Computed values

YbRbSe2 (space group #194) was studied in PET-OMat-S (machine-learned potential), where its K0 equals 36 GPa.

Within DFT-PBEsol, TiZr4LuGe4 (space group #83) is found to have a K0 of 125 GPa.